First-principles data

Crystal, System, Functional, Remark, "Common logarithm of the fraction of sites occupied by the intact molecule at equilibrium at 250 °C, disregarding reactions"
bare Ru(0001), "bis(ethylcyclopentadienyl)ruthenium adsorbed on a full inhibitor layer of 1-octanethiol (bound by OctSH → C8H17S* + ½ H2; 5.7 per nm²), less one molecule per cell,, 1.57 nm² cell, gas at 10 Pa", transition-state theory on r2SCAN+rVV10, not checked against measurements; the reference layer relaxed to a lower form; with estimated vibrations, -10.0